Task: estimate the DFT (r2SCAN) result for Hf₃ZrSe₈ (P2/m).
Answer: average Se-site bond length (3 nearest neighbors) 2.666 Å